Q: What does detailed balance with unit sticking on RPBE//rev-vdW-DF2 give for HCHO adsorbed on Si-terminated Mo5Si3(110) (remark: the same calculation in rev-vdW-DF2 missed its lab check on binding energies)?
A: The log10(k_des/s⁻¹) at 200 °C is 7.6, the log10(k_des/s⁻¹) at 300 °C is 9.3 and the log10(k_des/s⁻¹) at 400 °C is 10.5.

Task: estimate the detailed balance with unit sticking on r2SCAN+rVV10//rev-vdW-DF2 result for the CH₂CH₂CH₂CH₂CH₂ ring adsorbed on Mo(110) (remark: the same calculation in rev-vdW-DF2 missed its lab check on binding energies).
Answer: log10(k_des/s⁻¹) at 200 °C 9.0, log10(k_des/s⁻¹) at 300 °C 10.2 and log10(k_des/s⁻¹) at 400 °C 11.0